Relaxed structures from a DFT study of the P vacancy at the In core of the 30° Shockley partial in InP (F-43m)

They can include metastable forms and reference structures, such as a clean host or a free molecule. Learned potentials proposed many of the starting structures, and made any amorphous part.

The defect in the perfect supercell (In288P287, net moment 1 μB), relaxed in r2SCAN:
575
Lattice="21.7031 -20.4618 0 21.7031 20.4618 0 0 0 16.707" pbc="T T T"
P 24.108 -14.501 0
In 26.52 -13.649 0.003
P 19.289 -11.087 -0.002
P 26.517 -11.093 0.007
In 21.701 -10.232 0.002
In 28.927 -10.246 0.013
P 14.469 -7.673 -0.002
P 21.703 -7.673 0.004
P 28.905 -7.693 0.019
In 16.88 -6.819 0.001
In 24.116 -6.82 0.006
In 31.305 -6.847 0.025
P 16.884 -4.26 0.002
P 24.13 -4.262 0.004
In 12.057 -3.41 0
In 19.297 -3.407 0.004
In 26.548 -3.414 0
P 12.057 -0.852 0.001
P 26.533 -0.857 0.002
P 19.294 -0.848 0.005
In 14.469 0.003 0.004
In 21.707 0.002 0.005
P 7.232 2.556 0
P 14.468 2.562 0.006
P 21.704 2.56 0.005
In 9.643 3.411 0.003
In 16.878 3.42 0.006
In 24.117 3.409 0.002
P 9.643 5.969 0.006
P 16.875 5.979 0.007
P 24.114 5.967 0.001
In 12.054 6.823 0.011
In 19.289 6.827 0.005
P 12.051 9.381 0.018
P 19.287 9.385 0.003
In 14.453 10.248 0.007
In 21.699 10.234 -0.001
P 14.452 12.812 0.035
In 37.369 -3.426 2.032
In 32.596 -0.102 2.018
P 20.435 16.207 2.027
In 20.492 -17.055 2.08
P 20.493 -14.497 2.084
P 27.727 -14.499 2.092
In 15.671 -13.649 2.08
In 22.905 -13.644 2.088
P 15.673 -11.089 2.084
P 22.904 -11.086 2.091
P 30.138 -11.09 2.101
In 18.084 -10.232 2.087
In 25.316 -10.235 2.095
In 32.548 -10.232 2.108
P 10.85 -7.676 2.084
P 18.086 -7.673 2.089
P 25.312 -7.677 2.099
P 32.551 -7.679 2.105
In 13.262 -6.821 2.087
In 20.498 -6.819 2.092
In 27.721 -6.826 2.108
In 34.975 -6.846 2.147
P 6.023 -4.267 2.079
P 13.264 -4.262 2.088
P 20.505 -4.26 2.093
P 27.747 -4.27 2.093
P 34.971 -4.298 2.084
In 8.435 -3.413 2.084
In 15.677 -3.408 2.092
In 22.92 -3.41 2.093
In 30.166 -3.422 2.093
P 1.193 -0.857 2.075
P 8.437 -0.854 2.086
P 22.914 -0.852 2.094
P 30.157 -0.87 2.077
P 37.37 -0.865 2.064
P 15.675 -0.85 2.093
In 3.608 -0.007 2.081
In 10.849 0 2.089
In 18.087 0.005 2.094
In 25.327 -0.003 2.091
In 39.775 -0.003 2.073
P 32.573 2.481 2.055
P 3.611 2.552 2.084
P 10.85 2.558 2.091
P 18.084 2.564 2.095
P 25.323 2.555 2.09
P 39.784 2.554 2.078
In 6.023 3.405 2.088
In 13.261 3.413 2.095
In 20.498 3.413 2.094
In 27.736 3.402 2.084
In 34.963 3.392 2.071
P 13.261 5.971 2.098
P 20.494 5.972 2.093
P 27.733 5.961 2.086
P 34.964 5.953 2.078
In 8.436 6.815 2.097
In 15.67 6.833 2.097
In 22.907 6.821 2.09
In 30.147 6.809 2.082
P 15.663 9.393 2.099
P 22.905 9.379 2.087
P 30.144 9.368 2.083
In 18.074 10.248 2.084
In 25.318 10.228 2.084
In 32.553 10.227 2.083
P 18.067 12.808 2.071
P 25.315 12.786 2.08
In 20.481 13.65 2.075
In 27.728 13.636 2.082
In 22.863 17.047 2.057
P 38.575 -4.263 4.131
In 31.368 3.369 4.145
P 24.09 16.2 4.147
In 19.282 17.05 4.149
P 21.7 -17.905 4.169
In 24.111 -17.054 4.173
P 16.879 -14.495 4.17
P 24.111 -14.496 4.176
In 19.29 -13.641 4.173
In 26.523 -13.644 4.18
P 12.057 -11.091 4.17
P 19.29 -11.083 4.176
P 26.522 -11.087 4.183
In 14.468 -10.233 4.172
In 21.701 -10.23 4.179
In 28.934 -10.236 4.188
P 14.469 -7.674 4.175
P 21.701 -7.672 4.183
P 28.936 -7.678 4.191
In 9.642 -6.823 4.172
In 16.881 -6.819 4.178
In 24.113 -6.821 4.188
In 31.349 -6.832 4.192
P 9.642 -4.264 4.173
P 16.887 -4.26 4.18
P 24.126 -4.263 4.184
P 31.352 -4.274 4.191
In 4.805 -3.415 4.161
In 12.055 -3.41 4.176
In 19.301 -3.405 4.185
In 26.54 -3.414 4.183
In 33.759 -3.421 4.168
P 4.816 -0.857 4.169
P 12.056 -0.852 4.178
P 26.539 -0.857 4.178
P 33.77 -0.869 4.158
P 40.989 -0.854 4.159
P 19.294 -0.846 4.185
In 7.229 -0.004 4.174
In 14.468 0.003 4.181
In 21.708 0.001 4.184
In 28.954 -0.011 4.17
In 36.178 -0.008 4.155
In 43.4 -0.001 4.165
P 28.946 2.546 4.169
P 7.231 2.554 4.177
P 14.467 2.561 4.184
P 21.704 2.56 4.183
P 36.173 2.551 4.162
In 9.642 3.407 4.181
In 16.878 3.418 4.184
In 24.118 3.409 4.18
In 38.582 3.409 4.166
P 31.357 5.936 4.16
P 9.643 5.964 4.185
P 16.874 5.977 4.187
P 24.113 5.967 4.179
In 12.054 6.817 4.188
In 19.286 6.83 4.18
In 26.526 6.815 4.174
In 33.761 6.812 4.165
P 12.053 9.374 4.193
P 19.281 9.389 4.174
P 26.523 9.374 4.174
In 14.466 10.221 4.202
In 21.695 10.236 4.172
In 28.936 10.223 4.172
P 14.473 12.774 4.229
P 21.691 12.795 4.164
P 28.934 12.783 4.171
In 16.878 13.643 4.175
In 24.105 13.642 4.166
In 37.378 -3.408 6.224
P 37.381 -0.852 6.246
In 32.563 -0.008 6.247
In 39.791 0.001 6.249
In 34.971 3.408 6.25
P 20.496 16.2 6.237
In 22.906 17.051 6.247
In 20.497 -17.05 6.258
P 20.497 -14.492 6.261
P 27.73 -14.495 6.268
In 15.675 -13.639 6.258
In 22.909 -13.64 6.265
P 15.675 -11.081 6.261
P 22.909 -11.082 6.268
P 30.142 -11.085 6.276
In 10.851 -10.234 6.257
In 18.087 -10.228 6.264
In 25.32 -10.23 6.272
P 10.85 -7.675 6.259
P 18.088 -7.669 6.267
P 25.323 -7.672 6.274
P 32.555 -7.677 6.284
In 13.262 -6.82 6.262
In 20.5 -6.816 6.272
In 27.736 -6.823 6.28
In 34.964 -6.822 6.306
P 6.015 -4.266 6.253
P 13.264 -4.262 6.264
P 20.513 -4.257 6.273
P 27.743 -4.266 6.277
P 34.97 -4.266 6.265
In 8.43 -3.413 6.259
In 15.676 -3.407 6.267
In 22.93 -3.409 6.28
In 30.154 -3.415 6.283
P 1.203 -0.853 6.253
P 8.436 -0.855 6.263
P 22.919 -0.851 6.272
P 30.153 -0.859 6.265
P 15.675 -0.848 6.27
In 3.615 -0.001 6.258
In 10.848 -0.002 6.266
In 18.086 0.011 6.273
In 25.334 -0.005 6.27
P 32.562 2.549 6.253
P 3.616 2.557 6.261
P 10.849 2.556 6.27
P 18.081 2.571 6.278
P 25.328 2.553 6.267
P 39.79 2.559 6.254
In 6.027 3.409 6.265
In 13.26 3.412 6.273
In 20.496 3.417 6.271
In 27.743 3.4 6.262
P 13.26 5.969 6.277
P 20.491 5.977 6.271
P 27.736 5.959 6.26
P 34.968 5.966 6.255
In 8.438 6.82 6.272
In 15.672 6.823 6.282
In 22.905 6.824 6.266
In 30.152 6.8 6.251
P 15.671 9.379 6.293
P 22.899 9.383 6.264
P 30.146 9.363 6.256
In 10.851 10.228 6.281
In 18.082 10.233 6.27
In 25.314 10.23 6.261
P 18.082 12.79 6.265
P 25.31 12.789 6.258
In 20.493 13.643 6.259
In 27.724 13.637 6.259
P 21.705 -17.901 8.346
P 16.883 -14.489 8.346
In 19.294 -13.636 8.35
P 12.057 -11.082 8.346
In 14.469 -10.228 8.349
In 9.643 -6.823 8.348
P 9.641 -4.264 8.348
P 38.598 -4.262 8.301
In 4.815 -3.413 8.347
P 4.82 -0.855 8.348
P 33.772 -0.851 8.339
P 40.998 -0.848 8.337
In 0.002 0.003 8.342
In 36.183 0.004 8.338
P 36.177 2.562 8.339
In 31.358 3.399 8.347
In 38.587 3.416 8.342
P 31.354 5.958 8.346
In 26.529 6.817 8.349
In 33.761 6.823 8.342
P 26.524 9.375 8.347
In 28.939 10.221 8.345
P 28.935 12.781 8.345
In 24.104 13.641 8.349
P 24.104 16.199 8.343
In 19.3 17.056 8.327
In 24.116 -17.05 8.35
P 24.116 -14.492 8.353
In 26.527 -13.639 8.357
P 19.295 -11.078 8.353
P 26.528 -11.081 8.36
In 21.707 -10.225 8.357
In 28.939 -10.228 8.364
P 14.469 -7.67 8.351
P 21.71 -7.667 8.359
P 28.944 -7.671 8.368
In 16.881 -6.816 8.354
In 24.124 -6.815 8.364
In 31.358 -6.823 8.374
P 16.885 -4.258 8.356
P 24.147 -4.257 8.37
P 31.367 -4.266 8.372
In 12.054 -3.41 8.352
In 19.298 -3.405 8.358
In 26.57 -3.413 8.385
In 33.77 -3.405 8.362
P 12.056 -0.851 8.355
P 26.54 -0.855 8.362
P 19.296 -0.846 8.359
In 7.231 -0.001 8.352
In 14.468 0.005 8.358
In 21.709 0.004 8.358
In 28.954 -0.011 8.36
P 28.947 2.548 8.354
P 7.233 2.557 8.355
P 14.467 2.564 8.362
P 21.705 2.563 8.357
In 9.644 3.411 8.358
In 16.875 3.428 8.369
In 24.119 3.41 8.354
P 9.644 5.969 8.361
P 16.869 5.99 8.383
P 24.115 5.969 8.352
In 12.054 6.826 8.365
In 19.286 6.829 8.363
P 12.055 9.383 8.372
P 19.28 9.387 8.365
In 14.466 10.24 8.381
In 21.694 10.235 8.356
P 14.466 12.796 8.399
P 21.689 12.793 8.355
In 16.878 13.643 8.354
In 20.502 -17.046 10.434
P 20.502 -14.488 10.438
P 27.733 -14.491 10.446
In 15.677 -13.636 10.434
In 22.913 -13.635 10.442
P 15.676 -11.078 10.437
P 22.916 -11.077 10.445
In 10.851 -10.233 10.436
In 18.088 -10.226 10.441
In 25.328 -10.223 10.449
P 10.85 -7.674 10.437
P 18.089 -7.668 10.443
In 13.262 -6.819 10.44
In 20.501 -6.815 10.446
P 6.024 -4.266 10.435
P 13.263 -4.261 10.441
P 20.507 -4.257 10.446
P 35 -4.256 10.445
In 8.436 -3.411 10.438
In 15.676 -3.407 10.444
In 22.921 -3.407 10.449
In 37.404 -3.41 10.382
P 1.203 -0.853 10.432
P 8.439 -0.853 10.44
P 15.676 -0.849 10.446
P 22.916 -0.849 10.447
P 37.382 -0.847 10.425
In 3.615 -0.001 10.436
In 10.851 0.003 10.444
In 18.087 0.006 10.447
In 25.33 0 10.448
In 32.573 -0.017 10.436
In 39.788 0.007 10.422
P 32.567 2.546 10.438
P 3.617 2.558 10.44
P 10.852 2.562 10.447
P 25.325 2.558 10.443
P 39.794 2.565 10.43
In 6.028 3.412 10.443
In 20.499 3.415 10.447
In 27.739 3.406 10.441
In 34.969 3.422 10.422
P 20.496 5.973 10.448
P 27.735 5.964 10.438
P 34.967 5.977 10.43
In 8.441 6.826 10.45
In 22.909 6.821 10.442
In 30.149 6.81 10.437
P 22.906 9.379 10.441
P 30.145 9.37 10.436
In 25.319 10.229 10.437
P 25.316 12.787 10.435
In 20.478 13.646 10.445
In 27.73 13.636 10.435
P 20.48 16.203 10.431
In 22.896 17.051 10.433
P 30.145 -11.078 10.453
In 32.552 -10.217 10.457
P 25.335 -7.664 10.452
P 32.563 -7.662 10.466
In 27.748 -6.811 10.458
In 34.977 -6.808 10.498
P 27.809 -4.253 10.475
In 30.251 -3.414 10.51
P 30.164 -0.859 10.453
P 18.086 2.565 10.451
In 13.263 3.42 10.45
P 13.261 5.98 10.455
In 15.661 6.865 10.473
P 15.644 9.435 10.503
In 18.071 10.243 10.454
P 18.061 12.8 10.458
In 21.701 -20.459 12.519
P 21.702 -17.902 12.524
In 24.114 -17.048 12.527
P 16.885 -14.483 12.523
P 24.118 -14.489 12.53
In 19.296 -13.634 12.526
In 26.529 -13.634 12.534
P 12.057 -11.085 12.525
P 19.295 -11.077 12.529
P 26.537 -11.074 12.537
In 14.469 -10.23 12.527
In 21.706 -10.226 12.532
In 28.949 -10.215 12.542
P 14.469 -7.672 12.528
P 21.707 -7.668 12.534
P 28.962 -7.653 12.544
In 9.644 -6.822 12.526
In 16.881 -6.818 12.531
In 24.12 -6.816 12.536
P 9.644 -4.264 12.527
P 16.884 -4.259 12.532
P 24.132 -4.259 12.536
P 38.556 -4.255 12.495
In 4.815 -3.413 12.524
In 12.056 -3.409 12.53
In 19.297 -3.406 12.535
In 26.549 -3.412 12.537
P 4.821 -0.854 12.525
P 12.057 -0.851 12.532
P 26.538 -0.853 12.535
P 19.294 -0.848 12.536
P 33.796 -0.848 12.532
P 40.991 -0.848 12.512
In 7.233 0.001 12.529
In 14.469 0.004 12.534
In 21.707 0.003 12.535
In 28.952 -0.004 12.538
In 36.182 0.049 12.505
P 7.235 2.56 12.531
P 14.468 2.563 12.537
P 21.705 2.561 12.535
P 28.944 2.553 12.53
P 36.179 2.594 12.511
In 9.646 3.417 12.535
In 16.878 3.421 12.537
In 24.118 3.41 12.532
In 31.361 3.391 12.53
In 38.593 3.424 12.517
P 9.649 5.977 12.538
P 16.877 5.982 12.543
P 24.115 5.968 12.531
P 31.354 5.952 12.526
In 12.059 6.838 12.543
In 19.29 6.829 12.537
In 26.528 6.817 12.527
In 33.761 6.818 12.523
P 12.055 9.4 12.548
P 19.285 9.386 12.537
P 26.526 9.375 12.526
In 21.699 10.232 12.529
In 28.939 10.225 12.525
P 21.696 12.79 12.525
P 28.936 12.784 12.524
In 24.108 13.64 12.524
In 16.835 13.655 12.542
P 24.103 16.199 12.522
In 19.27 17.06 12.523
In 31.373 -6.783 12.556
P 31.557 -4.229 12.598
In 14.434 10.339 12.599
In 34.075 -3.4 12.688
P 14.382 12.93 12.69
In 37.069 -3.405 14.418
In 20.489 -17.057 14.612
P 20.494 -14.498 14.615
P 27.734 -14.491 14.622
In 15.674 -13.642 14.613
In 22.906 -13.643 14.618
P 15.674 -11.084 14.615
P 22.908 -11.084 14.621
P 30.149 -11.071 14.632
In 10.851 -10.234 14.614
In 18.086 -10.229 14.618
In 25.32 -10.23 14.624
In 32.564 -10.213 14.639
P 10.851 -7.675 14.614
P 18.087 -7.671 14.62
P 25.323 -7.672 14.625
In 13.262 -6.82 14.617
In 20.499 -6.817 14.622
In 27.735 -6.82 14.627
P 6.023 -4.266 14.612
P 13.264 -4.262 14.618
P 20.505 -4.259 14.623
P 27.765 -4.263 14.619
In 8.436 -3.412 14.615
In 15.676 -3.408 14.621
In 22.92 -3.409 14.624
In 30.188 -3.426 14.609
P 1.199 -0.854 14.608
P 8.439 -0.853 14.617
P 22.914 -0.851 14.623
P 30.161 -0.865 14.619
P 37.351 -0.851 14.584
P 15.675 -0.849 14.622
In 3.613 -0.002 14.612
In 10.85 0.002 14.62
In 18.087 0.006 14.624
In 25.327 -0.002 14.621
In 32.585 -0.038 14.628
In 39.776 -0.016 14.599
P 32.566 2.526 14.618
P 39.779 2.547 14.605
P 3.616 2.557 14.615
P 10.851 2.56 14.622
P 18.085 2.565 14.625
P 25.324 2.556 14.62
In 6.028 3.412 14.619
In 13.262 3.416 14.625
In 20.498 3.414 14.623
In 27.737 3.405 14.618
In 34.967 3.407 14.61
P 13.261 5.975 14.629
P 20.496 5.972 14.624
P 27.734 5.963 14.616
P 34.966 5.965 14.612
In 8.442 6.83 14.625
In 15.668 6.839 14.627
In 22.909 6.821 14.62
In 30.148 6.809 14.614
P 15.667 9.401 14.634
P 22.906 9.379 14.617
P 30.145 9.369 14.614
In 18.081 10.246 14.626
In 25.319 10.229 14.614
P 18.068 12.801 14.618
P 25.316 12.787 14.611
In 20.482 13.64 14.61
In 27.729 13.637 14.613
P 20.475 16.198 14.602
In 22.891 17.051 14.609
P 32.544 -7.649 14.653
In 34.857 -6.531 14.821
P 38.423 -4.229 16.548
In 33.858 -3.715 16.545
P 33.798 -1.063 16.638
In 19.18 17.047 16.639
P 21.694 -17.913 16.699
In 24.106 -17.059 16.703
P 16.875 -14.507 16.699
In 19.285 -13.647 16.703
P 12.057 -11.088 16.702
In 14.468 -10.232 16.704
In 9.644 -6.823 16.703
P 9.644 -4.264 16.703
P 31.357 -4.299 16.705
In 4.813 -3.414 16.7
P 4.818 -0.856 16.701
P 40.974 -0.859 16.689
In 7.23 -0.002 16.705
In 28.947 -0.012 16.699
In 36.145 -0.037 16.68
In 43.391 -0.01 16.694
P 28.943 2.547 16.704
P 36.162 2.527 16.692
In 31.359 3.389 16.701
In 38.572 3.394 16.695
P 31.353 5.95 16.702
In 26.527 6.817 16.705
In 33.76 6.816 16.7
P 26.525 9.375 16.703
In 28.938 10.224 16.702
P 21.693 12.791 16.699
P 28.936 12.783 16.701
In 24.106 13.638 16.698
In 16.852 13.679 16.695
P 24.101 16.196 16.694
